DFT results

- Al3 Ru2 in I4/mmm, Os2Al3-type structure, in shear on (110) along [1-10], other stresses relaxed: DFT (r2SCAN) G (small strain) 110 GPa
- a-In-Ga-O (cation ratio In:Ga = 1:2), Ga atom (bonded to 4 O; to 5 O without the defect; 3.92 Å from the defect) at an O vacancy (charge 0; the missing O was bonded to 2 In and 1 Ga; nearest metals Ga at 1.4 Å, In at 2.1 Å, In at 2.5 Å, Ga at 2.9 Å and Ga at 3.3 Å): DFT (r2SCAN) (remark: such values missed their lab check; a learned potential made the glass; the sign means little, as η is near 1) NQCC C_Q for Ga-71 -23.0 MHz, ηQ 0.94
- low-cristobalite SiO2 (101) facet terminated by single silanols at 4.9/nm², B atom (in a molecule with no bond to the surface; bonded to 3 O) of intact adsorbed B(OMe)3, coverage 0.61 per nm²: HSE06 ΔSCF on r2SCAN+rVV10 geometries (remark: not checked against measurements) core-level B 1s binding-energy shift (relative to B bonded to 3 O in gaseous B(OMe)3) 0.81 eV
- wz-GaN:Ca,Zr with 8.33% Ca and 8.33% Zr as percentages of all cation sites, (0001) film at -2% biaxial strain, one quasi-random Ga40Ca4Zr4N48 cell, uniform polarization reversal through the layered hexagonal structure: DFT-LDA (remark: not checked against measurements) transition-state energy for polarization switching, relative to the initial polar state 528.3 meV per formula unit, ΔE between final and initial polarization states, E_final − E_initial, with dopants kept on their original sites 14.1 meV per formula unit, spontaneous polarization Ps (half the switched charge along c) 134.7 μC/cm²